Formula, Symmetry, Functional, Remark, Energy of mixing from Ta and Ti in the Im-3m structure [meV/atom]
cubic Ti3Ta, "Fm-3m, No. 225", MACE-MPA-0 (machine-learned potential), doubtful: the cell and its end members may not have kept one structure, 16.05